* ScNiZn2 in Cmcm: DFT (r2SCAN) absorptive part of the interband relative permittivity at 0.5 eV 65, absorptive part of the interband relative permittivity at 0.75 eV 44, absorptive part of the interband relative permittivity at 1 eV 39, absorptive part of the interband relative permittivity at 1.25 eV 28, absorptive part of the interband relative permittivity at 1.5 eV 18, absorptive part of the interband relative permittivity at 2 eV 19
* Sc₄Y₂Si₃O₂ in No. 139: DFT (r2SCAN) absorptive part of the interband relative permittivity at 3 eV 9.8, absorptive part of the interband relative permittivity at 5 eV 7.1
* FeTi₆As₂ in No. 189: DFT (r2SCAN) Ti 3d orbital occupancy per atom 3.0, band center ε_3d − EF of occupied Ti states -1.55 eV, Fe 3d orbital occupancy per atom 6.9, band center ε_3d − EF of occupied Fe states -1.97 eV, As 4s orbital occupancy per atom 1.5, band center ε_4s − EF of occupied As states -11.93 eV
* PbCd2ZnF8 in P2/m: r2SCAN shifted to the HSE06 gap n(0) 1.62, electronic part of the relative permittivity (εel) 2.63, n at 589 nm 1.64, Δn (long-wavelength limit) 0.037, birefringence at 589 nm 0.038, Abbe number 40
* copper(I) hexafluoroantimonate in No. 163, 121Sb Mössbauer spectrum: DFT (r2SCAN) isomer shift at Sb nuclei (InSb standard) 5.99 mm/s, e²qQ for Sb 0.46 mm/s, principal component of the electric field gradient at the antimony site -1.05 ×10²¹ V/m², asymmetry parameter of the electric field gradient at Sb 0.00
* Zn₃PdSc₂ in No. 69: DFT (r2SCAN) atomic volume 17 Å^3/atom
* InBa₃Ge in No. 69: DFT (r2SCAN) distance between nearest indium atoms 2.81 Å, dNN(Ba–Ge) 3.40 Å
* Mn₄Sr₃Ge₄ in No. 217: DFT (r2SCAN) bulk modulus B 52 GPa
* PtPdAgF₆ in No. 102: DFT (r2SCAN) NV (300 K) 3.4e+20 per cm³, separation of the two highest valence bands in the VBM spin channel 0.00 eV, energy offset to the valence-band maximum of the other spin channel 0.98 eV
* NiCo₃Si₈ in No. 221: DFT (r2SCAN) Co 3d orbital occupancy per atom 8.1, band center ε_3d − EF of occupied Co states -2.36 eV, Ni 3d orbital occupancy per atom 8.9, band center ε_3d − EF of occupied Ni states -3.25 eV, Si 3p orbital occupancy per atom 2.8, band center ε_3p − EF of occupied Si states -4.69 eV
* Ag₂BaSiTe₂Se₂ in No. 5: hybrid DFT (HSE06) computed electronic band gap 0.9 eV
* Au₂Ag₄Pd₃ in No. 12: DFT (r2SCAN) Pd 4d orbital occupancy per atom 9.5, band center ε_4d − EF of occupied Pd states -2.07 eV, Ag 4d orbital occupancy per atom 9.9, band center ε_4d − EF of occupied Ag states -4.45 eV, Au 5d orbital occupancy per atom 9.8, band center ε_5d − EF of occupied Au states -4.16 eV
* Pd₉Fe₂Sb in No. 123, 121Sb Mössbauer spectrum: DFT (r2SCAN) isomer shift at Sb nuclei (InSb standard) 0.63 mm/s, e²qQ for Sb -0.74 mm/s, principal component of the electric field gradient at the antimony site 1.69 ×10²¹ V/m², asymmetry parameter of the electric field gradient at Sb 0.00
* Bi₅Sn₄Ba₂ in No. 12: r2SCAN+rVV10 hyperbolic bandwidth 0.00 eV, mean imaginary part of the interband dielectric function from 800 to 2500 nm 50
* Al₂Ni₄LaCa₂ in No. 12: DFT (r2SCAN) bare conduction-electron plasma energy Ep 3.58 eV, smallest principal Drude plasma energy ħω_p 2.66 eV, lowest bulk plasmon energy 11.98 eV, LSPR quality factor −ε′/ε″ (λ = 633 nm) 0.33, αs (opaque sample) 39 %, daylight transmission at 10 nm thickness 30 %
* FeSc2NpO8 in Cmmm: r2SCAN+U average Bader volume per Fe atom 8.1 Å³, average Bader volume per Sc atom 8.5 Å³, average Bader volume per Np atom 13.1 Å³, average Bader volume per O atom 13.5 Å³